Computed values

- B3Bi3N8 [P-6, no. 174]: DFT (PBE) (remark: doubtful: it includes the strain energy of another functional's geometry) formation enthalpy 0.65 eV per atom
- GeN8Si2Sn3 [Pm, no. 6]: DFT (PBE) (remark: doubtful: it includes the strain energy of another functional's geometry) formation enthalpy -0.10 eV per atom
- C5GeSi4 [R3m, no. 160]: SevenNet-l3i5 (machine-learned potential) formation enthalpy 0.51 eV per atom
- AgLaNb2O7 [I-4m2, no. 119]: SevenNet-l3i5 (machine-learned potential) formation enthalpy -2.46 eV per atom
- GeSi14Sn [P-42m, no. 111]: vdW-DF-C09 (remark: doubtful: it includes the strain energy of another functional's geometry) formation enthalpy 0.04 eV per atom
- NiPd [Imma, no. 74]: SevenNet-l3i5 (machine-learned potential) formation enthalpy 0.05 eV per atom
- GePtS2Se2 [P3m1]: MACE-MPA-0 (machine-learned potential) (remark: doubtful: it includes the strain energy of another functional's geometry) formation enthalpy -0.21 eV per atom
- Co3Fe3Pt2 [P-4m2, no. 115]: PET-OMat-S (machine-learned potential) formation enthalpy -0.10 eV per atom
- calcite calcium carbonate [R-3c, no. 167]: DFT (PBEsol) formation enthalpy -2.36 eV per atom; vs experiment: formation enthalpy -1206 kJ/mol (calcite, 298 K)
- AgLuOS [I-4m2, no. 119]: DFT (PBE) formation enthalpy -1.46 eV per atom
- AlCdGaS4, nanosheet: r2SCAN meta-GGA (remark: doubtful: it includes the strain energy of another functional's geometry) formation enthalpy -0.76 eV per atom
- AlPtTa6 [Pm-3, no. 200]: PET-OMAD-S (machine-learned potential) formation enthalpy -0.31 eV per atom
- Au4Cl3Br [P4/mmm]: DFT (PBEsol) formation enthalpy 0.34 eV per atom
- TlBiS2 [P63/mmc]: DFT-LDA formation enthalpy -0.46 eV per atom
- In8P7As [R3]: DFT (PBE) formation enthalpy -0.12 eV per atom
- AuAg9InBi [Pm]: DFT (PBE) (remark: doubtful: it includes the strain energy of another functional's geometry) formation enthalpy 0.03 eV per atom